DFT results

## CdZnPb2As4 (cadmium zinc lead arsenide) in No. 82
HSE06, intrinsic part, bands filled at 300 K results
spin Hall conductivity (HSE06): 13 ħ/e S/cm
σ_SH (HSE06, spin ∥ spin current): 16 ħ/e S/cm

## Cu2MgSiSeS3 in No. 31, temperature: 300
r2SCAN results
highest principal lattice thermal conductivity (LTC) at 300 K from an r2SCAN phonon BTE calculation: 4.26 W/(m K)
κ_L (avg., isotopically pure, 300 K, r2SCAN-BTE): 3.72 W/(m K)
four-phonon scattering fraction for heat-carrying modes at 300 K from the Boltzmann transport equation with r2SCAN: 12.7 %
phonon mean free path at 50% cumulative lattice thermal conductivity at 300 K (BTE, r2SCAN): 136.3 nm
lattice thermal conductivity along the a axis at 300 K from the Boltzmann transport equation with r2SCAN: 4.26 W/(m K)
r2SCAN lattice thermal conductivity κ_L in the b direction at 300 K from the phonon Boltzmann equation: 2.95 W/(m K)

## ScTi2O5 (scandium titanium oxide) in No. 15, wavelength: 633, thickness: 10
PBEsol, from the optical spectrum results
Drude plasma frequency: 1.73 eV

## Li4Ni3Ti5O16 (lithium nickel titanium oxide) in No. 10
r2SCAN+U results
mean atomic volume: 10.3 Å³/atom